Simulation summary

Compound  System  Method  Remark  Result
wurtzite-type Al0.83Sc0.17N with gallium substituted on 33.3% of the cation sites  zero stress, single Al24Ga16Sc8N48 SQS, lowest-energy unconstrained switching path found, 48 f.u. reversed  r2SCAN+rVV10  -  transition-state volume per cation 22.96 Å³; transition-state c/a ratio 1.593; calculated band gap E_g (at the transition state) 3.2 eV
wurtzite-type AlN with scandium substituted on 8.33% of the cation sites  (0001) film, -3% biaxial strain, Al44Sc4N48 SQS cell, homogeneous polarization switching via the h-BN-like structure  r2SCAN+rVV10  -  transition-state volume per cation 18.50 Å³; transition-state c/a ratio 1.510; calculated band gap E_g (at the transition state) 3.2 eV
layered hexagonal AlN alloyed with Mg and Ta (25% and 12.5% of the cation sublattice, respectively), flat layers imposed  Al30Mg12Ta6N48 SQS supercell, one configuration, coherent with wurtzite (0001) at +1% biaxial strain  r2SCAN+rVV10  -  volume per cation site 20.19 Å³; c/a ratio 1.359; average in-plane stress (positive = tensile, negative = compressive) -21.1 GPa
tetragonal (P42/nmc) Hf0.5Zr0.5O2:Ba with Ba at a cation-site fraction of 6.25% and compensating V_O at an O-site fraction of 3.12%  -2% biaxial strain relative to the polar phase's (001) plane, lowest-energy orientation for this phase, one Hf15Zr15Ba2O62 SQS cell  r2SCAN+rVV10  the tetragonal cell is distorted, and is tetragonal only on average  volume per cation site 33.62 Å³; average in-plane stress (positive = tensile, negative = compressive) -5.8 GPa
La,Ta-codoped polar orthorhombic HfO2 (Pca2₁) with 12.5% La and 12.5% Ta on the cation sites  zero stress, single Hf24La4Ta4O64 SQS, homogeneous polarization switching via the tetragonal phase  r2SCAN+rVV10  the polar phase is strongly distorted; the tetragonal structure is no minimum here, so the path may pass by others  transition-state volume per cation 35.02 Å³; calculated band gap E_g (at the transition state) 4.2 eV
antipolar Pbca phase of ZrO2 with 3.12% of the cations replaced by La, another 3.12% by Al and 1.56% of the O atoms removed for charge compensation  relaxed lattice parameters and positions (zero stress), one Zr30LaAlO63 SQS, no configurational averaging  r2SCAN+rVV10  -  volume per cation site 33.64 Å³
antipolar Pbca phase of ZrO2 with 6.25% of the cations replaced by Y, another 3.12% by Ti and 1.56% of the O atoms removed for charge compensation  relaxed lattice parameters and positions (zero stress), one Zr29Y2TiO63 SQS, no configurational averaging  r2SCAN+rVV10  -  volume per cation site 33.85 Å³
Sn-doped polar orthorhombic Hf0.5Zr0.5O2 (Pca2₁) with Sn on 12.5% of cation sites  all stresses relaxed to zero, one SQS model Hf14Zr14Sn4O64, homogeneous (not domain-wall) switching with polar and spacer layers swapped  r2SCAN+rVV10  -  transition-state volume per cation 35.51 Å³; calculated band gap E_g (at the transition state) 4.7 eV
Y/Ta co-doped tetragonal Hf0.5Zr0.5O2 (P42/nmc) with 6.25% Y and 6.25% Ta on the cation sites  relaxed lattice parameters and positions (zero stress), one Hf14Zr14Y2Ta2O64 SQS, no configurational averaging  r2SCAN+rVV10  -  volume per cation site 33.52 Å³
layered hexagonal (held flat) Al0.75Sc0.25N with Y on 8.33% of the cation sites  clamped to the wurtzite phase's (0001) plane at -2% biaxial strain, one quasi-random Al32Sc12Y4N48 cell  r2SCAN+rVV10  -  volume per cation site 21.04 Å³; c/a ratio 1.458; average in-plane stress (positive = tensile, negative = compressive) -36.8 GPa
Sc,Ta-codoped polar orthorhombic Hf0.5Zr0.5O2 (Pca2₁) with 12.5% Sc and 12.5% Ta on the cation sites  zero stress, single Hf12Zr12Sc4Ta4O64 SQS, homogeneous polarization switching via the tetragonal phase  r2SCAN+rVV10  -  transition-state volume per cation 33.26 Å³; calculated band gap E_g (at the transition state) 4.2 eV
vacancy-compensated Al-doped Hf0.5Zr0.5O2 in the antipolar Pbca structure, 6.25% Al on cation sites, 1.56% V_O on O sites  +1% biaxial strain relative to the polar phase's (111) plane, lowest-energy orientation for this phase, one Hf15Zr15Al2O63 SQS cell  r2SCAN+rVV10  -  volume per cation site 33.31 Å³; average in-plane stress (positive = tensile, negative = compressive) 3.6 GPa